According to DFT-r2SCAN, Rb₂Pt(H₂O₂)(CN)₄ in #15 has a splitting of the top two valence bands of 1.62 eV. At the DFT-r2SCAN level, Ho2O3 in C2/m shows a splitting of the top two valence bands of 0.00 eV. According to r²SCAN+rVV10, Sc2OBr3 in C2/m has a splitting of the top two valence bands of 2.84 eV. According to r²SCAN+rVV10, Bi2Te2S in R3m has a splitting of the top two valence bands of 0.48 eV.